DFT results

- rhombohedral GeSb₂S₄ [R3m]: rev-vdW-DF2 volume 23.3 Å³/atom
- TiNb2WCo2 [I4mm]: PBEsol near-Fermi-level density of states (DOS, window half-width ≈ 0.4 eV) 1.094 states/eV per atom